Calculations on In5N2Sb3 (R3m, #160) with DFT (PBE) yield a DOS near E_F (about ±0.2 eV) of 0.225 states/eV per atom. With DFT (PBE), we obtain for CrN (P63/mmc, #194) (lattice parameters set to MoN values) a DOS near E_F (about ±0.2 eV) of 0.912 states/eV per atom, a spin polarization near E_F of 24.11 % and a largest local magnetic moment (spin contribution) of 0.714 Bohr magnetons. Measurements on unstrained CrN (phase not stated) find an ordered moment of 2.36 μB (for Cr, 4.2 K, low-temperature distorted phase, neutron diffraction).